First-principles data

Q: What does RPBE//rev-vdW-DF2 give for NH2NH on Cl-precovered Rh(111) (6.0 Cl/nm²) (slab area 1.01 × 10⁻¹⁴ cm² per cell) (remark: the same calculation in rev-vdW-DF2 missed its lab check on clean surfaces)?
A: The formation energy relative to NH3(g) and H2(g) is 1.79 eV and the adsorption energy relative to that on the clean surface (positive = destabilized) is 0.29 eV.

Q: What does LAK + Landauer transport give for bcc Mo Σ23 asymmetric GB (40.5°, (5 -14 3)/(-5 -13 6)) with an interstitial C atom (site no. 3 of 82 in order of increasing energy from a machine-learning potential, 0.66 solutes per nm²) (remark: the same calculation in r2SCAN missed its lab check on pure metals' clean boundaries)?
A: The change in specific resistance relative to the clean grain boundary is 0.041 fΩ m², the Sharvin-corrected specific resistance is 1.02 fΩ m², the average reflection probability R for electrons incident from the (5 -14 3) grain is 54.7 %, the average reflection probability R for electrons incident from the (-5 -13 6) grain is 54.0 % and the G/A (Landauer) is 0.5350 ×10¹⁵ S/m².

Q: What does r2SCAN+rVV10 give for the reaction B-N + HF → B-F + H-N of one molecule with one B-N bond in non-crystalline SiBCN with 8 atom % H (represented by Si28B24N54C8H10) (at one 1.44 Å bond picked for a low transition state, with the attacked B bonded to 3 N, and the leaving N to 1 H, 1 B and 1 Si at angles of 116° and 118° to the bond) (remark: the glass is a bond-switching model; this glass's gap and easiest reactions may be those of defects; the attacked bond doesn't fully break)?
A: The ZPE(products) − ZPE(free reactant molecule) − ZPE(empty glass) is 0.13 eV.

Q: What does PBE0-D3(BJ)//ωB97X-D3(BJ) give for the gas-phase dissociative ionization e⁻ + SiMe3(SH) → SiMe3⁺ + SH + 2 e⁻ (remark: not checked against measurements)?
A: The thermodynamic threshold energy at 0 K is 10.18 eV.

Task: estimate the r2SCAN ΔSCF on r2SCAN+rVV10 geometries result for a C atom (bonded to 2 H, O and C; one of 3 alike) of intact adsorbed (3-aminopropyl)triethoxysilane on monoclinic HfO2(-111) hydroxylated to 2.3 bridged and 2.3 terminal OH groups/nm² (coverage 0.76 × 10¹⁴ cm⁻²) (remark: its lab check passed, but had no case like this; partly dissociated, with a bond stretched by over 18%; a bond of the surface opens).
Answer: C 1s BE (vs. E_vac of the adsorbate-free surface, one-point calibration to experiment) 291.28 eV

Task: estimate the r2SCAN+rVV10 result for Pca2₁ HfO2 with Al on 12.5% and Ta on 12.5% of the cation sites (zero external stress, one special quasi-random Hf24Al4Ta4O64 cell, domain-wall-free switching with interchange of the spacer and polar layers) (remark: this method missed its lab check; real films switch at far lower fields).
Answer: intrinsic Ec from the steepest slope of the path (forward) 10.3 MV/cm and Ec,int from the path's maximum slope, backward direction 7.8 MV/cm

Task: estimate the HSE06-D3(BJ)//r2SCAN+rVV10 result for the ligand transfer F* + AlCl(CH3)2 → Cl* + AlF(CH3)2, which hands Cl to a top Al atom (originally bonded to 3 O and 3 F) on fluorinated α-Al2O3(0001) with 15.3×10¹⁴ F/cm² (periodic surface cell, 1.37 nm² in area) (remark: r2SCAN+rVV10 missed its lab check on barriers; a surface atom is also pulled from its site).
Answer: barrier height measured from the adsorbed state 1.51 eV, ΔETS (relative to the separated reactants) 1.01 eV and backward barrier from the adsorbed product state 0.33 eV

Task: estimate the r2SCAN result for a Zn atom (bonded to 4 O at 1.93 to 2.11 Å) (the lower in coupling of 2 such) in amorphous In-Ga-Zn-O (In:Ga:Zn = 1:1:2) (undefected host, quenched structure no. 2) (remark: such values missed their lab check; a learned potential made the glass).
Answer: ⁶⁷Zn quadrupole coupling C_Q (eQV_zz/h) -24.4 MHz and η (EFG) 0.44

Q: What does r2SCAN give for a B_{i} center in alpha-quartz GeO2 (remark: the guest may have taken a host atom's site)?
A: The Bader charge of the B atom in charge state +1 is 2.44 e.

Task: estimate the BEEF-vdW on rev-vdW-DF2 geometries result for an ordered monolayer of the thiol C12H10S (R-SH → RS* + ½ H2, R = biphenyl-4-yl) on bare (111)-oriented platinum surface (Γ = 3.75 molecules nm⁻², 1/cell) (remark: not checked against measurements).
Answer: average reaction energy per adsorbate (uncoated surface and gas as reference, negative = favourable) -1.33 eV and work function of the unfunctionalized surface 5.91 eV

Task: estimate the PBEsol + non-self-consistent spin-orbit coupling on rescaled r2SCAN geometries result for an unsupported (100) film with a thickness of 1.9 nm, made of RuSi (Pm-3m, cubic) (13-atomic-layer slab, Si termination on both surfaces, 300 K, current ∥ [011]) (remark: not checked against measurements).
Answer: ballistic Landauer conductance per width 15.2 G₀/nm, conductance per unit cross-section in the ballistic limit 0.623 ×10¹⁵ S/m², ballistic conductance per area normalized to the bulk value 1.45 and fraction of bulk conductivity at the same constant scattering time 0.788

Q: What does B2GP-PLYP-D3(BJ)//ωB97X-D3(BJ) give for gaseous SiI2 (name: diiodosilylene)?
A: The vertical ionization potential is 8.81 eV and the IP_ad is 8.59 eV.